First-principles data

r²SCAN+rVV10 predicts that BaTiN2 (space group Cmce, orthorhombic) has a density ρ of 5.04 g cm⁻³, an energy above the lowest-energy combination of other phases of 37 meV per atom and an atomization energy per atom of 5.74 eV per atom.
GGA-PBEsol predicts that Sc3SbAs (space group P4/nmm, tetragonal) has a density ρ of 5.17 g cm⁻³, an energy above the lowest-energy combination of other phases of 125 meV per atom and a density of states at the Fermi energy of 0.65 per eV per atom.
r²SCAN gives Ni3Al4O9 (space group P-1, triclinic) a density ρ of 4.80 g cm⁻³, an energy above the lowest-energy combination of other phases of 35 meV per atom and an atomization energy per atom of 5.85 eV per atom.
r²SCAN+rVV10 gives CsRbSc2O4 (space group P4mm) a density ρ of 4.27 g cm⁻³, an energy above the lowest-energy combination of other phases of 28 meV per atom and an atomization energy per atom of 5.64 eV per atom.
r²SCAN predicts that Rb2TiO3 (space group Cmcm, orthorhombic) has a density ρ of 4.23 g cm⁻³, an energy above the lowest-energy combination of other phases of -38 meV per atom and an atomization energy per atom of 5.07 eV per atom.
r²SCAN+rVV10 gives CsTa3Ni4Sb2 (space group P4/nmm, tetragonal) a density ρ of 8.51 g cm⁻³, an energy above the lowest-energy combination of other phases of 192 meV per atom, an atomization energy per atom of 5.28 eV per atom and a density of states at the Fermi energy of 0.76 per eV per atom.
r²SCAN+rVV10 predicts that Zn15SnTe16 (space group I-43m) has a density ρ of 5.61 g cm⁻³, an energy above the lowest-energy combination of other phases of 45 meV per atom and an atomization energy per atom of 2.60 eV per atom.
r²SCAN gives CoNi2 (space group Cmcm) a density ρ of 9.23 g cm⁻³, an energy above the lowest-energy combination of other phases of 13 meV per atom, an atomization energy per atom of 4.68 eV per atom and a density of states at the Fermi energy of 0.84 per eV per atom.
r²SCAN+rVV10 gives TlCuS (space group Pnma, orthorhombic) a density ρ of 7.95 g cm⁻³, an energy above the lowest-energy combination of other phases of -17 meV per atom and an atomization energy per atom of 3.54 eV per atom.
r²SCAN gives Zn13Ga2O16 (space group I4/mmm, tetragonal) a density ρ of 6.69 g cm⁻³, an energy above the lowest-energy combination of other phases of 111 meV per atom and an atomization energy per atom of 3.85 eV per atom.
r²SCAN+D4 predicts that α-As2Se3 has a density ρ of 4.57 g cm⁻³ and an energy above the lowest-energy combination of other phases of 18 meV per atom. When it is measured, the density is 4.85 g/cm³ (monoclinic, single crystal, 293 K).
HSEsol gives In27BiAs26 (space group F-43m, cubic) a density ρ of 5.79 g cm⁻³ and an energy above the lowest-energy combination of other phases of 6 meV per atom.